Calculated properties

Q: What does HSE06 on r2SCAN geometries give for a single interstitial Ni atom in a-TiSi2O6 (mean over cells' lowest sites) (remark: not checked against measurements; a learned potential made the glass)?
A: The (2+/+) level relative to the valence band maximum is 2.84 eV.

Q: What does r²SCAN give for molybdenum on the aluminum site in alpha-Al2O3 (net spin 1 μB at charge +2 and 2 μB at charge +1) (remark: this method missed its lab check)?
A: The (2+/+) level relative to the valence band maximum is 1.64 eV and the (2+/+) level's depth below the conduction band minimum is 5.51 eV.

Task: estimate the HSE06 result for Al on Zr's site next to Cl on O's site in monoclinic ZrO2 (P21/c) (in its lowest form at each charge) (remark: not checked against measurements).
Answer: (0/-) level relative to the valence band maximum 5.11 eV, pressure coefficient of the (0/-1) transition level relative to the valence band maximum 8 meV/GPa and shift per unit pressure of the (0/-1) trap depth measured from the conduction band edge, EC − ET -12 meV/GPa

Q: What does rev-vdW-DF2 give for an adatom of Ag on free-standing monolayer 1T-HfS2 (remark: a shallow level, mostly set by the cell's size; depends on the cell's size; such values missed their lab check)?
A: The (+/0) level relative to the valence band maximum is 1.00 eV, the (+/0) level's depth below the conduction band minimum is 0.22 eV and the Fermi-level position of the +1/0 charge-state transition, with the vacuum level as zero is -5.52 eV.

Q: What does HSE06 give for the complex formed by strontium on the hafnium site and an interstitial lithium atom in m-HfO2 (net spin 1 μB at charge 0 and 0 μB at charge -1, in a metastable form at charge -1) (remark: one charge is never the lowest (negative U))?
A: The (0/-) level relative to the valence band maximum is 0.98 eV and the (0/-) level's depth below the conduction band minimum is 4.74 eV.

Q: What does DD-r2SCAN give for boron on the carbon site in 3C-SiC (No. 216) (net spin 2 μB at charge +1 and 1 μB at charge 0)?
A: The (+/0) level relative to the valence band maximum is 0.30 eV and the (+/0) level's depth below the conduction band minimum is 2.30 eV.

Q: What does r²SCAN give for the complex formed by substitutional platinum and an interstitial carbon atom in diamond cubic Si (No. 227) (net spin 1 μB at charge +1 and 0 μB at charge 0, in a metastable form at charge +1) (remark: the same atoms are lower as another defect; the spin is unsure; this method missed its lab check)?
A: The (+/0) level relative to the valence band maximum is 0.02 eV and the (+/0) level's depth below the conduction band minimum is 0.76 eV.

Q: What does G₀W₀@r2SCAN + r2SCAN relaxation energies give for platinum on the zirconium site in HfZrO4 (No. 65) (remark: spin-orbit coupling matters here, and is left out; less sure for a partly filled d or f shell; a charge may not be stable; the host's gap may be too narrow; not converged with the cell's size; not checked against measurements)?
A: The (0/-) level relative to the valence band maximum is 3.48 eV and the (-/2-) level relative to the valence band maximum is 3.63 eV.

Task: estimate the DD-RSH-CAM result for ruthenium on the magnesium site in MgAl2O4 spinel (No. 227) (remark: less sure for a partly filled d or f shell; a charge may not be stable; the host's gap may be too wide).
Answer: (-/3-) level relative to the valence band maximum 9.06 eV and (-/3-) level's depth below the conduction band minimum 0.17 eV

Task: estimate the r²SCAN result for the complex formed by substitutional aluminum and substitutional nitrogen in Ge-I (in its lowest form at each charge).
Answer: (0/2-) level relative to the valence band maximum 0.29 eV, pressure coefficient of the (0/-2) transition level relative to the valence band maximum 25 meV/GPa and shift per unit pressure of the (0/-2) trap depth measured from the conduction band edge, EC − ET 21 meV/GPa

Q: What does HSE06 give for interstitial Pd in ScAl7N8 (Cm) (an ordered alloy) (remark: a lower state may be missing; not converged with the cell's size; less sure for a partly filled d or f shell; the host's gap may be too narrow; this method missed its lab check)?
A: The (+/0) level relative to the valence band maximum is 1.73 eV and the (+/0) level's depth below the conduction band minimum is 3.62 eV.

Task: estimate the r2SCAN+rVV10 with spin–orbit coupling result for the cross-layer V_Te–C_Te complex in freestanding single-layer 2H-MoTe2 (remark: such values missed their lab check).
Answer: (-/2-) level relative to the valence band maximum 1.55 eV, (-/2-) level's depth below the conduction band minimum -0.51 eV and Fermi-level position of the -1/-2 charge-state transition, with the vacuum level as zero -3.40 eV

Task: estimate the HSE06 result for the complex formed by germanium on the silicon site and nitrogen on the oxygen site in α-quartz SiO2 (in its lowest form at each charge) (remark: not checked against measurements).
Answer: (0/-) level relative to the valence band maximum 3.60 eV, pressure coefficient of the (0/-1) transition level relative to the valence band maximum 17 meV/GPa and shift per unit pressure of the (0/-1) trap depth measured from the conduction band edge, EC − ET 88 meV/GPa

Q: What does HSE06 on r2SCAN geometries give for interstitial Pt in a-SiN:H with 20 at.% H (mean over cells' lowest sites) (remark: not checked against measurements; the glass is a bond-switching model; charge or spin leaves the guest in some cells; this method may prefer other sites)?
A: The (2+/0) level relative to the valence band maximum is 1.05 eV.

Task: estimate the r²SCAN result for platinum on the zinc site in zincite (ZnO) (in its lowest form at each charge) (remark: the spin is unsure; not checked against measurements).
Answer: (+/0) level relative to the valence band maximum 0.96 eV, pressure coefficient of the (+1/0) transition level relative to the valence band maximum -6 meV/GPa and shift per unit pressure of the (+1/0) trap depth measured from the conduction band edge, EC − ET 16 meV/GPa

Q: What does HSE06 give for an interstitial ruthenium atom in Al2SbAs (No. 115) (an ordered alloy) (remark: a lower state may be missing; spin-orbit coupling matters here, and is left out; less sure for a partly filled d or f shell; this method missed its lab check)?
A: The (+/0) level relative to the valence band maximum is 0.77 eV and the (+/0) level's depth below the conduction band minimum is 0.58 eV.